Nb5B2As in Fmmm, neutral antisite boron on the arsenic sublattice (B_{As}), 32-atom cell by HSE12s → DOS within ~0.4 eV of E_F 0.236 states/eV per atom
YIn7 in Fm-3m, thallium-on-indium substitution (Tl_{In}) (next to 10 In and 2 Y), 1 in 28 by mBEEF → DOS within ~0.4 eV of E_F 0.469 states/eV per atom
Pt7Cu in Fm-3m, titanium-on-platinum substitution (Ti_{Pt}) (next to 2 Cu and 10 Pt), 1 in 28 by HSE → DOS within ~0.4 eV of E_F 0.707 states/eV per atom
Rh3CuAl2 in P4/mmm, neutral Al vacancy, 24-atom cell by HSE → DOS within ~0.4 eV of E_F 0.408 states/eV per atom
Mn13Si3 in Pm-3m, iron-on-manganese substitution (Fe_{Mn}) (site 2 of 4), 1 in 26 by r²SCAN (remark: doubtful) → DOS within ~0.4 eV of E_F 0.623 states/eV per atom, near-E_F spin polarization 89.33 %, net spin magnetisation per cell 15 Bohr magnetons, highest spin moment of any atom 3.613 Bohr magnetons
Ta4Mo2ZnGa3 in Amm2 by r²SCAN → DOS within ~0.4 eV of E_F 0.304 states/eV per atom
MgHfNiZn in F-43m by r2SCAN+SOC → DOS within ~0.4 eV of E_F 0.486 states/eV per atom
Sc3P2Bi in P63/mmc by optB86b-vdW → DOS within ~0.4 eV of E_F 0.396 states/eV per atom
TaSe3 in P21/m, yttrium-on-tantalum substitution (Y_{Ta}) (site 2 of 2), 1 in 8 by r2SCAN+rVV10 → DOS within ~0.4 eV of E_F 0.156 states/eV per atom
MgAu5Al in P4/mmm, neutral missing magnesium atom (v_{Mg}), 28-atom cell by rev-vdW-DF2 → DOS within ~0.4 eV of E_F 0.317 states/eV per atom
CaNi4Au8 in C2/m by r2SCAN+rVV10 → DOS within ~0.4 eV of E_F 0.735 states/eV per atom
Cu3AsS4 in I-42m, Pb substituting for As, 1 in 4 by TM → DOS within ~0.4 eV of E_F 0.339 states/eV per atom